{"compound": "InGaS2", "space_group": "P-3m1", "method": "PET-OMat-S+D3(BJ) (machine-learned potential)", "cell volume per atom [Å³/atom]": 23.9}
{"compound": "hexagonal indium(III) nitride", "system": "(10-10)-oriented surface, 6.2 Å film", "method": "DFT (r2SCAN)", "ionisation energy [eV]": 5.27}
{"compound": "yttrium scandium nitride YSc5N6", "space_group": "C2/m, no. 12", "method": "MACE-MPA-0 (machine-learned potential)", "cell volume per atom [Å³/atom]": 12.1}
{"compound": "tin silicide Sn3Si5", "space_group": "R3m, no. 160", "system": "In_{Sn} center (site 1 of 3), 1 in 12", "method": "DFT-PBE", "substitution energy E_sub [eV]": 0.48}
{"compound": "titanium tantalum oxide TiTaO4", "space_group": "I4_1md, no. 109", "method": "hybrid DFT (HSE06)", "maximum site-projected spin moment [μB]": 0.672}
{"compound": "gallium aluminum phosphide GaAlP2", "space_group": "P3m1, no. 156", "system": "(11-20)-oriented surface, 5.8 Å film", "method": "PBE+D3(BJ)", "ionisation energy [eV]": 5.64}
{"compound": "lead cadmium telluride PbCdTe2", "space_group": "R3m, no. 160", "system": "two-dimensional crystal, 1 layer", "method": "PBE+D3(BJ)", "calculated lowest direct band-gap energy E_dir [eV]": 0.986}
{"compound": "copper manganese selenide CuMnSe2", "space_group": "R-3m, no. 166", "system": "(11-20)-oriented surface, 5.6 Å film", "method": "DFT-PBE", "surface energy σ [J m-2]": 0.60}
{"compound": "bismuth(III) telluride", "space_group": "R-3m, no. 166", "system": "two-dimensional crystal, 3 layers", "observed": "Bi2Te3 (R-3m): electron affinity = 5.2 eV", "method": "HSE06@PBE", "electron affinity (EA) [eV]": 4.30}
{"compound": "indium gallium phosphide InGa5P6", "space_group": "P3m1, no. 156", "method": "PBE+D3(BJ)", "remark": "doubtful: it includes the strain energy of another functional's geometry", "formation energy per atom [eV per atom]": -0.33}
{"compound": "hafnium zirconium tin selenide HfZr2SnSe8", "space_group": "C2/m, no. 12", "system": "two-dimensional crystal, 2 layers", "method": "r²SCAN+rVV10", "ionisation energy [eV]": 6.09}
{"compound": "B1 calcium selenide", "system": "Pb_{Ca} center, 1 in 16", "method": "DFT (LDA)", "substitution energy E_sub [eV]": 3.40}
{"compound": "hexagonal cesium magnesium trichloride", "space_group": "P6_3/mmc, no. 194", "method": "DFT-PBE", "cell volume per atom [Å³/atom]": 30.2}
{"compound": "MoSeTe", "space_group": "Pm, no. 6", "system": "two-dimensional crystal, 1 layer", "method": "DFT (LDA)", "ionisation energy [eV]": 5.24}
{"compound": "Li4C2PN3", "space_group": "Amm2, no. 38", "system": "(110)-oriented surface, 4.0 Å film", "method": "MACE-MPA-0 (machine-learned potential)", "surface energy σ [J m-2]": 0.23}
{"compound": "Nb2WMo", "space_group": "P2/m", "system": "Sc substituting for Nb, 6.25% Sc", "method": "DFT-PBE", "unit-cell parameter a [angstrom]": 2.806, "cell length b [angstrom]": 4.566, "cell length c [angstrom]": 5.356, "⟨d_NN⟩ (dopant site, 8-fold coordination) [angstrom]": 2.836, "relative change in mean atomic volume [%]": 0.401}
{"compound": "Pt2GeSi", "space_group": "Pmn2_1, no. 31", "method": "DFT-PBEsol", "cell volume per atom [Å³/atom]": 15.5}
{"compound": "3R-ZrCl2", "space_group": "R3m", "system": "sheet, 5 layers", "method": "PBE+D3(BJ)", "mean nearest-neighbor separation [angstrom]": 2.590, "z_max − z_min of the atomic positions [angstrom]": 29.24, "average spacing between adjacent layers [angstrom]": 6.452}
{"compound": "CuGaSeTe", "space_group": "Cc, no. 9", "system": "(010)-oriented surface, 12.3 Å film", "method": "DFT-PBE", "remark": "doubtful: it includes the strain energy of another functional's geometry", "surface energy σ [J m-2]": 0.27}
{"compound": "GeSi7", "space_group": "Cmm2", "system": "(010) surface, 9.5 Å film, hydrogen-capped", "method": "HSE06@PBE", "ionisation energy [eV]": 4.89}
{"compound": "ilmenite-type LN", "space_group": "R-3, no. 148", "observed": "LiNbO3 (hexagonal, R3c): formation enthalpy = -1365.2 kJ/mol, or -2.8299 eV/atom (298 K)", "method": "DFT-PBE", "remark": "doubtful: it includes the strain energy of another functional's geometry", "formation energy per atom [eV per atom]": -2.53}
{"compound": "NbMoB4", "space_group": "P6/mmm", "system": "Hf substituting for Nb, 1 in 4", "method": "PET-OMAD-S (machine-learned potential)", "substitution energy E_sub [eV]": -0.88}
{"compound": "HfSSe", "space_group": "P-3m1, no. 164", "system": "two-dimensional crystal, 4 layers", "method": "PBE0@PBE", "ionisation energy [eV]": 6.53}
{"compound": "Sn4S3Se", "space_group": "Pm", "system": "sheet, 2 layers", "method": "DFT (LDA)", "remark": "doubtful", "ionisation energy [eV]": 4.50}